compound & system & method & N↑ − N↓ in the atom's Voronoi cell [electrons] & d-projected spin magnetization within the atom's PAW sphere [electrons] \\
\hline
baddeleyite-type hafnium oxide & copper–silicon defect pair (Cu_i–Si_Hf), charge +2, spin 1/2, about C1 symmetry, nucleus: Hf with 7 O at 2.08 to 2.21 Å and 1 Cu at 2.74 Å, 2.74 Å from the atom with the most spin & HSE & -0.004 & -0.004 \\